At the r2SCAN-D4//PBE0-D3(BJ) level, the gas-phase reaction HfF4(PH3) → HfF4 + PH3 (remark: not checked against measurements) shows a bond dissociation enthalpy (BDE) at 298 K of 40.4 kJ/mol.